Simulation summary

[r²SCAN] α-quartz GeO2, B substituting for Ge, net spin 2 μB at charge +1 and 1 μB at charge 0, in a metastable form at charge +1 (remark: the same atoms are lower as another defect; one charge would lose its carrier to a band; depends on the cell's size; such energies were too low in their lab check): Eem^vert (e⁻ capture, initial q = +1) = 3.94 eV, vertical photoionization energy for hole emission from charge state +1 = 0.28 eV
[rev-vdW-DF2//r2SCAN+rVV10] HCl/m-WO3(001) at a coverage of 2.8 HCl per nm², starting from the clean surface, reaction HCl(g) → HCl(surface, split or whole), 1.08 nm² cell (remark: not checked against measurements): coverage-averaged reaction energy, 0 → this coverage = -0.75 eV, ΔEr averaged over the coverage interval starting at 1.8 nm⁻² and ending at this coverage = -0.74 eV
[r2SCAN+rVV10] Si(111), with one Cl on each top Si atom, etch step (*Si)3SiCl + H2O(g) → (*Si)3Si(OH) + HCl(g) (H2O replacing Cl), 1.15 nm² cell: outward dipole difference per cell, μ_final − μ_initial, between the surfaces after and before the step, with any gaseous product desorbed = 0.06 e Å
[GGA-PBEsol] a 6-atom Fe cluster on α-cristobalite SiO2(101) with 4.9 F per nm², lowest form found, unreacted with the surface (remark: the same calculation in r2SCAN+rVV10 missed its lab check): binding energy per atom relative to isolated adatoms (positive = bound) = 3.08 eV, formation energy per metal atom (reference: bulk metal) = 2.48 eV, mean adsorption energy per atom relative to free atoms (positive = exothermic) = 3.18 eV
[r²SCAN] In-Ga-Zn oxide (amorphous, 1:4:1 metal atomic ratio), O atom (neighbours Ga at 1.84 Å (which has 4 O), Zn at 1.98 Å (4 O), Zn at 2.09 Å (4 O), Zn at 2.16 Å (4 O)), defect-free, quenched sample 8 (remark: not checked against measurements; a learned potential made the glass): initial-state ΔBE(O 1s) vs. the O mean in the defect-free film = 0.14 eV
[DD-r2SCAN + one-dimensional multiphonon theory with HSE06 coupling] 3C-SiC, Mg substituting for Si, net spin 3 μB at charge +1 and 2 μB at charge 0 (remark: from an extrapolated curve; such values missed their lab check badly, and real capture can be far faster): hole capture cross section by direct multiphonon emission at 300 K for the defect in charge state 0 = 2.8e-15 cm²
[RPBE//rev-vdW-DF2] the reaction Zr(MeCp)* + H* → Zr* + MeCpH* on Al-terminated D023-ZrAl3(110), MeCpH: 1-methylcyclopentadiene (remark: this method puts whole depositions too far uphill): reaction energy at infinite separation of the adsorbed species = 2.33 eV
[GGA-PBEsol] cubic Pt (Fm-3m), interstitial O at the 60° dislocation with Burgers vector b = 1/2⟨110⟩, Burgers vector 1/2⟨110⟩, line along ⟨110⟩, glide plane (111), one defect per 8.3 Å of line: O nearest-neighbour distance at the dislocation core = 2.02 Å, net charge of O at the dislocation core from Löwdin population analysis = -0.66 e, distance from the dislocation core center to the most stable site = 3.4 Å, excess Voronoi cell volume at its preferred segregation site in the solute-free core = 4.6 %
[LAK on r2SCAN geometries] amorphous ternary oxide containing gallium and zinc in a mole ratio of 2 to 1, O atom (bonded to 2 Ga and 1 Zn at 1.81 to 2.01 Å), defect-free, quenched sample 4 (remark: such values missed their lab check; a learned potential made the glass): ¹⁷O NMR quadrupolar coupling parameter C_Q = 4.80 MHz
[r2SCAN+rVV10//rev-vdW-DF2] CNH2 adsorbed on Al-terminated NiAl(100) (remark: the same calculation in rev-vdW-DF2 missed its lab check): E_form (ref. CH4(g), NH3(g), H2(g)) = 1.43 eV
[PW6B95-D3(BJ)//ωB97X-D3(BJ)] gas-phase conversion of SiH3CH3 to SiH4 via protonolysis by H2 with release of CH4: 298 K reaction enthalpy = -18.6 kJ/mol
[PBEsol on HSE06 geometries] tetragonal HfSiO4 (I4_1/amd), Cu substituting for Hf, charge +1, spin 2, about C1 symmetry, nucleus: Hf with 8 O at 2.07 to 2.28 Å, 3.88 Å from the atom with the most spin (remark: hardly checked against measurements for such a metal; a lower, rearranged state exists; the isotropic part lacks core polarization): A_iso(¹⁷⁷Hf) = -3.65 MHz, ¹⁷⁷Hf anisotropic hyperfine parameter b (A∥ = a + 2b) = -0.18 MHz
[optB88-vdW on rev-vdW-DF2 geometries] bare W(110), ordered monolayer of the thiol C18H38S (R-SH → RS* + ½ H2, R = octadecyl), 4.72 molecules per nm², 1 per cell (remark: not checked against measurements): energy of reaction per attached molecule starting from the unfunctionalised substrate and the gas (negative if downhill) = -4.37 eV
[PBEsol ΔSCF on HSE06 geometries] Al2O3 on indium-terminated (001) InP, P atom (bonded to 4 In at 2.60 to 2.69 Å; 2.6 Å from the defect's centre; 1.6 Å into the InP from the interface) at an In dangling bond (backed by two P and one O) (charge +1; 0.6 Å into the InP from the interface) in a stack (remark: atoms' shifts narrowly missed their lab check; one small model of the interface; the defect has rebonded away from its first site): P 2p XPS chemical shift relative to the average binding energy inside defect-free InP = 0.49 eV, P 2p binding energy shift due to initial-state effects, relative to the line averaged over the InP interior before the defect is introduced = 0.58 eV, core-hole screening term in the phosphorus 2p photoemission shift from the mean line inside the InP before the defect is introduced = -0.09 eV
[r2SCAN on r2SCAN+rVV10 geometries] a free-standing (001) film of 6 cation layers cut from monoclinic (P21/c) HfO2, 2×1 cell, bare, doped with 2 Lu for Hf and 1 O vacancy per 53 Å² cell, dopants in the outermost cation layer (remark: the same calculation in r2SCAN+rVV10 missed its lab check): energy change on moving Lu from the film's middle to the site, negative if favorable = -0.820 eV per Lu
[r2SCAN on r2SCAN+rVV10 geometries] Ir(111)-(2×2)-O (θ = 1/4, fcc sites), C atom (bonded to 3 H and N; C-N 1.38 Å; one of 3 alike) of intact adsorbed Al(NMe2)3, coverage 0.98 per nm²: Bader charge on C in the ground state = 0.43 e, Q_Bader of C (final state, incl. core-hole charge) = -0.69 e, increase in the adsorbate's Bader electron population with the core hole (an overestimate of the charge transfer) = 0.67
[ωB97M-V/C-PCM//B3LYP-D4] aqueous oxidation of the Ge-Si bond of GeH2-Si on an edge of a ten-atom cage cut from silicon and capped with H, as on a (100) face, with Si elsewhere (a cluster model of SiGe) by peracetic acid, 3 further explicit waters, etchant at 1 mol/L, an alternative to the lowest path found, one-step oxidation (remark: this method missed its lab check; ωB97M-V's barriers for Ge and SiGe are far above those from measured etch rates): activation free energy at 25 °C (largest rise from the reactants or any earlier minimum) = 139.3 kJ/mol
[ωB97X-D3(BJ)] the gas-phase protolysis WBr5 + CH3OH → W(CH3O)Br4 + HBr: activation entropy at 298 K and 1 bar relative to the separated reactants on the doublet surface = -169.3 J/(mol K), ZPE correction to the doublet barrier height measured from the isolated reactants = -10.1 kJ/mol
[transition-state theory with Eckart tunneling on r2SCAN-D4//ωB97X-D3(BJ)] the gas-phase ligand exchange SiH2I2 + Al(N(CH3)2)3 → SiHI2N(CH3)2 + AlH(N(CH3)2)2 (remark: not checked against measurements; part of the path wasn't followed, so the barrier may be higher; a far lower saddle may exist; overstated, as the saddle lies below the reactants): log10(k∞/cm³ molecule⁻¹ s⁻¹) at 100 °C = -15.1, log10(k∞/cm³ molecule⁻¹ s⁻¹) at 200 °C = -15.2, log10(k∞/cm³ molecule⁻¹ s⁻¹) at 300 °C = -15.3, log10(k∞/cm³ molecule⁻¹ s⁻¹) at 400 °C = -15.3
[rev-vdW-DF2//r2SCAN+rVV10] SiMe3(NHSiMe3) adsorbed on hydroxylated monoclinic HfO2(-111), with 2.3 terminal OH, 2.3 bridging OH and 2.3 H2O per nm², coverage 0.76 per nm², intact (remark: not checked against measurements): electronic adsorption energy ΔE_ads, exothermic negative = -0.82 eV
[r²SCAN] O_i close to the Si(110)–SiO2 boundary, 0.3 Å into the amorphous SiO2 from interface 1, bonded to 2 Si at charge 0 (remark: one site in one model; shallow levels aren't counted; the defect moves or rebonds away from this site): stable charge state throughout the Si band gap = 0.00 e
[GGA-PBEsol] tin at the Σ11 [1-10](113) symmetrical tilt grain boundary in body-centered cubic molybdenum, 1.01 solute atoms per nm² (remark: the same calculation in r2SCAN missed its lab check): energy change on moving the solute from its most stable bulk Mo site to the most stable segregation site (negative if bound) = -1.27 eV
[r²SCAN] amorphous Ga-Zn oxide (Ga:Zn = 1:5), Zn atom (bonded to 4 O; 3.70 Å from the defect) at an O vacancy with one H 2.3 Å away (charge -1; as H on metal; the missing O was bonded to 1 Ga and 3 Zn; the metals nearest to the vacant site are Zn at 1.3 Å, Ga at 1.5 Å, Zn at 2.0 Å, Zn at 2.4 Å and Zn at 3.5 Å) (remark: not checked against measurements; a learned potential made the glass; metals trap two of the electrons, and in HSE06 such forms are almost never as stable as charge +1; without the cell's charged background, about 0.2 eV higher per unit of positive charge; with the core hole its sign may differ): initial-state ΔBE(Zn 1s) vs. the Zn mean in the defect-free film = -0.21 eV, Zn 1s binding energy shift without final-state effects, relative to the same atom in the absence of the defect = -0.01 eV
[HISS + one-dimensional multiphonon theory with HSE06 coupling] hexagonal La2O3 (P-3m1), vanadium (V, which isn't a vacancy) on La's site, net spin 1 μB at charge +1 and 2 μB at charge 0 (remark: other routes probably dominate; depends on where the coupling is taken; such values missed their lab check badly, and real capture can be far faster): σn (direct multiphonon, 300 K, q = +1) = 2.1e-16 cm²